Computed values

1. ordered Mg0.8Zn0.2O (#12), Zn monovacancy: r2SCAN with HSE06 band edges (remark: further charges may be stable) emission width at 300 K (electron capture at charge -1) 0.73 eV